First-principles data

RPBE run on diffusion of the interstitial B along the Σ5 (310)[001] symmetric tilt grain boundary in fluorite NiSi2 (remark: not checked against measurements; a path might leave an antisite behind; some host atoms leave their sites in the lowest form) finished: lowest-direction migration energy relative to bulk = 1.44 eV, migration barrier in the easiest direction minus the bulk's, plus the segregation energy = -1.35 eV
GGA-PBEsol run on diffusion of the Sc self-interstitial along the Σ3 (112)[1-10] symmetric tilt grain boundary in L12 Al3Sc (remark: not checked against measurements; a path might leave an antisite behind; may depend on the cell's width; the defect's lowest form includes an antisite, and might come apart) finished: lowest-direction migration energy relative to bulk = 1.57 eV, migration barrier in the easiest direction minus the bulk's, plus the segregation energy = -1.78 eV
GGA-PBEsol run on diffusion of the pair of substitutional Co and a vacancy on Al sites along the Σ3 (111)[1-10] symmetric tilt grain boundary in CsCl-type IrAl (remark: not checked against measurements; the defect probably lies lower away from the boundary; its electronic state is unsure) finished: lowest-direction migration energy relative to bulk = -2.04 eV, migration barrier in the easiest direction minus the bulk's, plus the segregation energy = 0.06 eV